ωB97M-V//ωB97X-D3(BJ) predicts that gaseous ScEt2(NH2) (name: amidodiethylscandium) has a Sc 4s contribution to the orbital occupied by the extra electron in the rearranged anion of 35 %, a Sc 3d contribution to the orbital occupied by the extra electron in the rearranged anion of 28 %, a contribution from outside the free atoms' occupied shells to the added electron's orbital in the rearranged anion of 31 % and a spatial extent (rms radius) of the excess-electron orbital in the anion at its rearranged geometry of 2.6 Å.